## CsAuSe2S (space group C2/c), (001) surface, 3.5 Å film
hybrid DFT (HSE06) results
mean nearest-neighbour distance: 2.565 Å
film thickness measured between the outermost atomic centers: 2.609 Å
shortest interatomic distance d_min: 2.222 Å

## tetragonal Mo3 Nb1 W1 (space group I4mm)
hybrid DFT (HSE06) results
DOS within ~0.2 eV of E_F: 0.308 states/eV per atom

## trigonal Al2 C4 Mo3 Ta3 (space group P-3m1), neutral Mo monovacancy (3-fold site), 48-atom cell
HSEsol results
DOS within ~0.4 eV of E_F: 0.304 states/eV per atom

## C14 Laves phase HfMn2, substitutional Ti impurity at the Hf site, 1 in 12
DFT (PBEsol) results
remark: doubtful: the cells may be in different spin or electronic states, so their differences needn't come from the stated change
substitution energy E_sub: -0.03 eV

## monoclinic Al6 As1 Sb5 (space group Cm)
DFT (r2SCAN) results
a-axis lattice constant: 18.75 Å
b lattice parameter: 4.314 Å
length of lattice vector c: 8.623 Å

## AlB3P3As (space group Pm), Te substituting for As, 1 in 8
GFN1-xTB (tight binding) results
calculated highest occupied to lowest unoccupied eigenvalue gap: 0.000 eV

## monoclinic Br4 I2 K2 Ti1 (space group C2/m)
HSE12 results
calculated minimum direct band gap: 2.848 eV
harmonic average of the effective mass of holes over crystal directions: 1.477 mₑ

## hexagonal Bi1 Co3 La3 (space group P6_3/m), (0001)-oriented surface, 10.6 Å film
DFT (PBEsol) results
net magnetization: 0.00 μ_B/atom

## orthorhombic In3 Ir2 Ti1 Zr2 (space group Amm2), (010)-oriented surface, 19.3 Å film
DFT (r2SCAN) results
mean nearest-neighbour distance: 2.736 Å
film thickness measured between the outermost atomic centers: 18.03 Å
shortest interatomic distance d_min: 2.560 Å

## TaRh2Ga (space group P4/mmm), (110) surface, 8.1 Å film
HISS+SOC results
DOS within ~0.2 eV of E_F: 0.520 states/eV per atom

## tetragonal Ni5 Pd1 Pt4 (space group P4/mmm), (101)-oriented surface, 10.6 Å film
DFT (PBEsol) results
DOS within ~0.2 eV of E_F: 1.559 states/eV per atom
electron spin polarization in an energy window around E_F: -51.77 %
maximum local spin moment: 0.850 μB

## orthorhombic Al4 Au3 Ca2 Si2 (space group Cmmm), (110)-oriented surface, 8.1 Å film
vdW-DF-cx results
calculated band-gap energy: 0.00 eV

## monoclinic Ag2 Ge1 Hg1 S3 Se1 (space group Cm), (010)-oriented surface, 7.9 Å film
hybrid DFT (HSE06) results
electron affinity: 4.28 eV

## hexagonal In1 Mg2 N1 (space group P6_3/mmc), (11-20)-oriented surface, 8.0 Å film
hybrid DFT (HSE06) results
remark: doubtful
DOS within ~0.2 eV of E_F: 0.202 states/eV per atom

## PtNi2Cu3 (space group Cm), (010) surface, 3.9 Å film
DFT (r2SCAN) results
remark: doubtful
surface energy σ: 2.00 J m⁻²

## orthorhombic As1 Ir1 Te1 (space group Pmn2_1)
PET-OMat-S+D3(BJ) (machine-learned potential) results
enthalpy of formation: -0.42 eV/atom

## monoclinic Au2 Ca3 Cl2 O4 Sr1 (space group Pm)
DFT (r2SCAN) results
remark: doubtful
harmonic average of the effective mass of holes over crystal directions: 5.847 mₑ

## monoclinic N6 Zn1 (space group C2)
PET-OMat-S (machine-learned potential) results
G_H: 5.84 GPa
Young's modulus (Voigt–Reuss–Hill average): 15.45 GPa
Poisson's ratio (Hill): 0.324

## BaAl2Ti2O8 (space group P-3)
SevenNet-l3i5 (machine-learned potential) results
mean atomic volume: 16.9 A^3/atom

## orthorhombic Pt3 Rh1 V2 (space group Pmm2), (110)-oriented surface, 8.7 Å film
r²SCAN+SOC results
calculated band-gap energy: 0.00 eV

## tetragonal Fe1 Ga2 Ni5 (space group I4/mmm)
hybrid DFT (HSE06) results
remark: doubtful: it includes the strain energy of another functional's geometry
enthalpy of formation: -0.27 eV/atom

## tetragonal Ir2 Mg1 Sc3 (space group P4/mmm), (110)-oriented surface, 6.6 Å film
r²SCAN+SOC results
remark: doubtful: it includes the strain energy of another functional's geometry
surface energy σ: 1.46 J m⁻²

## rhombohedral Hg1 Se1 Te4 Zn4 (space group R3m), (11-20)-oriented surface, 8.6 Å film
hybrid DFT (HSE06) results
mean nearest-neighbour distance: 2.576 Å
film thickness measured between the outermost atomic centers: 7.563 Å
shortest interatomic distance d_min: 2.401 Å

## CdMn2Br6 (space group P-31m), sheet, 2 layers
HISS results
ionisation energy: 7.89 eV